DFT results

When the etch step (*Si)SiF3 + H2O2(g) → *Si(OH) + SiF3(OH)(g) (H2O2 breaking the last Si-Si back bond; once the site has reacted with 2 HF) on Si(100)-(2×1):H with one H on each dimer atom (surface unit cell of 1.18 nm²) is calculated with RPBE//r2SCAN+rVV10 (remark: not checked against measurements), the adsorption energy before reaction (negative if bound) is 0.13 eV and the reaction energy (from the separated reactants to the separated products) is -5.08 eV.